First-principles data

According to r²SCAN, Ta on Al's site in InAlP2 in P-4m2 has a Q_Bader(Ta), q = +2 of 1.75 e, a Q_Bader(Ta), q = +1 of 1.60 e and a Q_Bader(Ta), q = 0 of 1.43 e.